Crystal; Symmetry; Theory; Magnetic moment [μB/atom]
Ti6CrIr5; Cmmm; DFT-r2SCAN; 0.00
RbLiPuS3; P2_1/m, monoclinic; r2SCAN+rVV10; 0.67
Ca2NiPtO6; P2_1/c, monoclinic; r2SCAN+U; 0.00
ScFe5Ga7; Imm2, orthorhombic; DFT-r2SCAN; 0.87
Ce2Y3PuS6; C2/m, monoclinic; DFT-r2SCAN; 0.66
Na2AgPdCl6; P1, triclinic; DFT-r2SCAN; 0.00
BaTiIr; P4/nmm, tetragonal; DFT-r2SCAN; 0.00
CoPt9Al2; P4/mmm; DFT-r2SCAN; 0.28
Sc6InS3; P21/m; DFT-r2SCAN; 0.00
ordered Ba0.0625Sr0.75Ca0.1875; P4/mmm, tetragonal; DFT-r2SCAN; 0.17
Na4TcO5; P-1, triclinic; DFT-r2SCAN; 0.00
Li2MgRh2O6; C2/m, monoclinic; DFT-r2SCAN; 0.00
Tl3Cu2Br2Cl5; I4/mmm; r2SCAN+rVV10; 0.00
Cr2Rh2C; R-3m, rhombohedral; DFT-r2SCAN; 0.00
ThCr2Si2-type RbCo2Se2; -; DFT-r2SCAN; 0.00
Fe3Ni2Pd3; Pmmm, orthorhombic; DFT-r2SCAN; 1.48
TiTaIrPt; I-4m2, tetragonal; DFT-r2SCAN; 0.00
Na3FeS3; P2_1/c, monoclinic; DFT-r2SCAN; 0.00
Y3Zn3Ga; Imm2, orthorhombic; DFT-r2SCAN; 0.15
Mg5Zr3; Cmmm, orthorhombic; DFT-r2SCAN; 0.00
Y4P2Te; R-3m, rhombohedral; r2SCAN+rVV10; 0.00
CoIn(BO3)2; R-3, rhombohedral; r2SCAN+U; 0.00
Rb2TcCl6 (rubidium hexachlorotechnetate(IV)); I4/mmm, tetragonal; r2SCAN+rVV10; 0.00
Cs3LiCo2Br8; P-3m1, trigonal; r2SCAN+U+rVV10; 0.00